[PBEsol+U] Hg4S3Se5Zn4 (P1) (remark: doubtful: it includes the strain energy of another functional's geometry): ΔH_mix relative to HgZnS2 (Pna21) and HgZnSe2 (Pna21) = 1.674 meV atom⁻¹